Calculations on Cd3STe2 (space group Imm2) with HSE yield a theoretical direct band gap of 1.382 eV.
With PET-OMat-S (machine-learned potential), we obtain for AgGa2Lu3 (space group P4/mmm) (remark: doubtful: it relaxed to a cell whose proportions differ from the given one's by over 8%; without LO-TO splitting) a highest-frequency Γ mode without LO–TO splitting of 152 cm-1.
With PBEsol+D3, we obtain for AgLaOSe (space group P4/nmm) (under uniaxial strain of +2% in the [001] direction) a lowest optical-branch frequency at the BZ center (negative for an imaginary mode) of 57.57 cm-1.
Calculations on Ca2AuO2Cl (space group R-3m) (on the lattice of Ca2AuO2Br) with HSEsol yield a theoretical direct band gap of 4.110 eV.